Q: What does transition-state theory on HSE06-D3(BJ)//r²SCAN+rVV10 give for bis(cyclopentadienyl)nickel adsorbed on amorphous Si3N4 surface with 4.3 NH2 nm⁻² and 4.3 NH nm⁻² (simulation cell cross-section 1.16 nm²) (remark: not checked against measurements; one patch of a glass that a learned potential made; the slab has a lower form)?
A: The Arrhenius activation energy of molecular desorption (250 °C) is 0.66 eV, the log10 of the rate constant of molecular desorption in s⁻¹ (150 °C) is 8.4, the log10 of the rate constant of molecular desorption in s⁻¹ (250 °C) is 10.0, the log10 of the rate constant of molecular desorption in s⁻¹ (350 °C) is 11.0 and the log10 of the rate constant of molecular desorption in s⁻¹ (450 °C) is 11.7.